DFT results

DFT (PBE) predicts that wurtzite GaN (#186) (ε_[11-20] = +0.5%, uniaxial) has a mean transverse strain ε_trans of -0.114 %.
DFT (PBE) gives Ca2Hf2SnCl5 (#71) a V/N of 24.9 Å³/atom.
Experimentally, unstrained Pd2As (Fe2P type (C22), P-62m) has a band gap of 0 eV (a metal, no gap). r2SCAN meta-GGA gives Pd2As (#36) ((001)-plane biaxial strain: -0.75%) a calculated VBM–CBM gap of 0.00 eV.
r2SCAN meta-GGA predicts that SrLuCuS3 (#63) ((001)-plane biaxial strain: -1.5%) has a longest Sr bond length in the first coordination shell of 3.054 angstrom and a perpendicular strain ε_⊥ along the (001) normal of 0.760 %.
In the lab, Cu2S (chalcocite, P21/c) shows a band gap of 1.2 eV (direct). DFT-LDA predicts that Cu2S (#224) has a calculated VBM–CBM gap of 1.33 eV.
Experiment gives CuBr (F-43m) a density of 5.17 g/cm³ (zincblende) and a = 5.68 Å (cubic). PBE+D3(BJ) gives γ-CuBr (#216) (starting from the zincblende phase) a ρ_calc of 5.283 g/cm³, a ⟨d_NN⟩ of 2.447 angstrom, an a-axis length of 5.650 angstrom and a shortest Cu–X distance (X any atom) of 2.447 angstrom.
HSE06 hybrid DFT predicts that La2CoSnO6 (Fm-3m) (at 10 GPa) has a calculated VBM–CBM gap of 0.00 eV.
PW91 predicts that CuAu-type MgIn has a calculated VBM–CBM gap of 0.00 eV.
PBE0@PBE gives LiBeAs (#129) (uniaxial ε_[100] = +2%, ε_⊥ = 0) a calculated VBM–CBM gap of 2.12 eV.
r2SCAN+rVV10 predicts that NbWSe4 (#187) (ε_[1-100] = -1.5%, uniaxial) has an a-axis length of 3.346 angstrom, a c of 13.02 angstrom, a ρ_calc of 7.718 g/cm³, a ⟨d_NN⟩ of 2.553 angstrom, a shortest center-to-vertex distance in the Se coordination polyhedron of 2.534 angstrom and a longest Se bond length in the first coordination shell of 2.582 angstrom.
MACE-MPA-0+D3(BJ) (machine-learned potential) gives AgCuCl2 (#156) (biaxially strained by +3.6% in the (0001) plane, cell otherwise fixed) a strain energy of 10.72 meV per atom and an average in-plane stress (σ_xx + σ_yy)/2 (tensile > 0) of 2.052 GPa.
PET-MAD-S 1.6 (machine-learned potential) gives ordered Hf0.5Ti0.5Si2 (#38) (ε_[001] = -1.5%, uniaxial) a strain energy of 1.858 meV per atom and a uniaxial stress (tension positive) of -2.678 GPa.
PET-OMAD-S (machine-learned potential) gives KLaSnTiO6 (#216) a V/N of 12.6 Å³/atom.
DFT (PBEsol) predicts that NaZnP (#129) (ε_[001] = +3%, uniaxial) (remark: doubtful) has an orientationally averaged electronic relative permittivity ε_r,∞ of 9.813.
HSE06@PBE predicts that GaAlN2 (Pmc21) has a calculated VBM–CBM gap of 4.36 eV.
PET-OMat-S (machine-learned potential) gives Tl2AgTiF6 (#225) a V/N of 17.7 Å³/atom.
r2SCAN meta-GGA predicts that Co4InTl (#187) (P = 4 GPa) has a D(E) averaged from about 0.2 eV below to about 0.2 eV above E_F of 1.227 states/eV per atom, a degree of spin polarisation around E_F of -72.72 % and a maximum local spin moment of 1.914 Bohr magnetons.
DFT (PBEsol) gives ordered Ge0.25Si0.75 (#25) (P = 4 GPa) a V/N of 19.9 Å³/atom.
DFT (PBEsol) predicts that hexagonal Gd2O3 (#164) (ε_[11-20] = -3%, uniaxial) (remark: doubtful) has an electron effective mass of 2.93 m_0.
PBE0 predicts that Na2Cd3Te4 (#215) has a calculated minimum direct band gap of 2.617 eV.
DFT (PBE) predicts that KTiOTe (#25) has a V/N of 27.6 Å³/atom.
optB88-vdW predicts that InBPSb (#160) (P = 3 GPa) has a V/N of 22.0 Å³/atom.
PBE+D3(BJ) gives W3SnS8 (#44) a D(E) averaged from about 0.4 eV below to about 0.4 eV above E_F of 0.193 states/eV per atom.
SCAN predicts that Ga5N2Sb3 (#44) (P = 3 GPa) has a D(E) averaged from about 0.2 eV below to about 0.2 eV above E_F of 0.225 states/eV per atom.